First-principles data

PBEsol gives NbTaSi2 (space group Pmm2, No. 25) (-1% uniaxial strain along [001]) a lattice constant a of 3.248 Å, a b of 3.986 Å, a c lattice constant of 4.809 Å, a D_calc of 8.803 g cm⁻³, a mean nearest-neighbour (NN) spacing of 2.646 Å and a shortest center-to-vertex distance in the Ta coordination polyhedron of 2.645 Å.
PBEsol gives ScInN2 (space group R-3m) an elastic stiffness c13 of 101.8 GPa, an elastic stiffness c33 of 358.8 GPa, an elastic stiffness c44 of 85.78 GPa, a Voigt-Reuss-Hill Poisson ratio ν_VRH of 0.263, a longitudinal acoustic velocity (polycrystalline average) of 7.220 km s⁻¹ and a transverse sound velocity vt of the polycrystalline aggregate of 4.095 km s⁻¹.